Computed values

Q: What does r2SCAN give for BaAl2HfO6 in R32?
A: The unit-cell edge length a is 5.339 Å, the cell length c is 13.14 Å, the volumetric mass density is 7.153 g/cm^3 and the ⟨d<sub>NN</sub>⟩ is 1.993 Å.

Task: estimate the r2SCAN result for monoclinic GeSi<sub>2</sub>C<sub>2</sub>Sn in Cm, monoclinic (+1% [010] uniaxial strain).
Answer: unit-cell edge length a 11.43 Å, cell parameter along the b axis 3.516 Å, cell length c 5.017 Å, volumetric mass density 4.915 g/cm^3, ⟨d<sub>NN</sub>⟩ 2.023 Å and min. Ge–1NN distance 2.304 Å

Q: What does r2SCAN give for monoclinic Sc<sub>4</sub>O<sub>3</sub>S<sub>3</sub> in P2/m, monoclinic (pressurized to 12 GPa)?
A: The unit-cell edge length a is 6.010 Å, the cell parameter along the b axis is 3.276 Å, the cell length c is 7.350 Å, the volumetric mass density is 3.782 g/cm^3, the ⟨d<sub>NN</sub>⟩ is 2.202 Å and the min. O–1NN distance is 2.059 Å.

Q: What does PBEsol give for wurtzite ZnO in P63mc (+0.5% uniaxial strain along [11-20])?
A: The unit-cell edge length a is 3.236 Å, the cell length c is 5.218 Å, the volumetric mass density is 5.691 g/cm^3, the ⟨d<sub>NN</sub>⟩ is 1.974 Å, the min. O–1NN distance is 1.974 Å and the distance from O to its farthest first-shell neighbor is 1.981 Å.
In the lab, unstrained ZnO (wurtzite, P63mc) shows a = 3.25 Å (bulk). In the lab, unstrained ZnO (zincite, P63mc) shows a density of 5.6 g/cm³ (synthetic).

Task: estimate the PBE result for tetragonal PbCaTi<sub>2</sub>O<sub>6</sub> in P4/mmm, tetragonal.
Answer: unit-cell edge length a 3.923 Å, cell length c 7.859 Å, volumetric mass density 6.026 g/cm^3, ⟨d<sub>NN</sub>⟩ 2.111 Å, min. O–1NN distance 1.922 Å and distance from O to its farthest first-shell neighbor 2.008 Å

Q: What does r2SCAN give for cubic AgCu<sub>2</sub>Ge in F-43m, cubic (pressurized to 6 GPa)?
A: The unit-cell edge length a is 6.021 Å, the volumetric mass density is 9.362 g/cm^3, the ⟨d<sub>NN</sub>⟩ is 2.607 Å and the avg. NN distance at the Ge site (8 neighbors) is 2.607 Å.

Task: estimate the PBEsol result for orthorhombic TiMoAl<sub>4</sub> in Amm2, orthorhombic (biaxially strained by -2% in the (010) plane).
Answer: unit-cell edge length a 3.873 Å, cell parameter along the b axis 3.942 Å, cell length c 11.76 Å, volumetric mass density 4.658 g/cm^3, ⟨d<sub>NN</sub>⟩ 2.650 Å and min. Al–1NN distance 2.630 Å

Q: What does PBE+U give for BiSbV2O8 in Imm2?
A: The unit-cell edge length a is 6.669 Å, the cell parameter along the b axis is 6.969 Å and the cell length c is 6.400 Å.